Calculated properties

compound & symmetry & case & functional & remark & result \\
\hline
LiMnPO4 & Cmcm & - & DFT (r2SCAN) & not the ground state & unit-cell edge length a 5.578 Å; lattice constant b 8.359 Å; c 6.241 Å \\
AlMg3Sr4 & #123 & - & DFT-PBEsol & - & formation energy -0.07 eV per atom \\
InSn3 & - & (0001) film, about 11 Å thick & HSE12s+SOC & - & computed band gap 0.00 eV \\
AlZn & #129 & (100) surface plane, film thickness 12.7 Å & DFT-PBEsol & - & E_surf 1.03 J/m^2 \\